r²SCAN run on Na2CdSi2O6 (Pmn2_1) finished: average Bader volume per Na atom = 8.3 Å³, average Bader volume per Cd atom = 14.8 Å³, average Bader volume per Si atom = 2.8 Å³, average Bader volume per O atom = 16.4 Å³
r²SCAN run on CaLaNiAu (Amm2) finished: average Bader volume per Ca atom = 14.6 Å³, average Bader volume per La atom = 25.1 Å³, average Bader volume per Ni atom = 24.7 Å³, average Bader volume per Au atom = 32.8 Å³